Calculated properties

TiCpCl3 adsorbed on Si-terminated C49-TiSi2(021) (axes a < c < b) was studied in RPBE//rev-vdW-DF2 (remark: the same calculation in rev-vdW-DF2 missed its lab check), where its E_ad (negative = bound) equals 0.87 eV and its formation energy referenced to solid Ti and gas-phase CH4, HCl and H2 equals 2.96 eV.
Within rev-vdW-DF2, CO adsorbed on Ru(0001) precovered with 13.8 O per nm² (1.02 nm² cell) (remark: this method missed its lab check on clean surfaces) is found to have an E_ad (negative = bound) of -0.83 eV and a ΔE_ads relative to the clean surface (positive = weaker adsorption) of 1.20 eV.